{"formula": "molybdenite (molybdenum disulfide)", "sg": "P6_3/mmc", "case": "Cu_Mo defect", "xc": "HSE", "remark": "this charge state isn't settled", "distance from the Cu atom to its nearest neighbour, S (charge 0) [Å]": 2.30, "displacement of the Cu atom from the lattice site (charge 0) [Å]": 0.38, "distance from the Cu atom to its nearest neighbour, S (charge -1) [Å]": 2.29, "displacement of the Cu atom from the lattice site (charge -1) [Å]": 0.41, "distance from the Cu atom to its nearest neighbour, S (charge -2) [Å]": 2.28, "displacement of the Cu atom from the lattice site (charge -2) [Å]": 0.46}